Simulation summary

| Compound | System | Method | Hole effective mass (harmonic mean over directions) [m_e] | Strain energy [meV atom⁻¹] | Stress along the uniaxial loading direction (positive for tension) [GPa] |
|---|---|---|---|---|---|
| gamma-tellurium dioxide | uniaxial [100] strain of +2.4%, laterally clamped | GGA-PBE | 4.553 | 0.818 | 0.937 |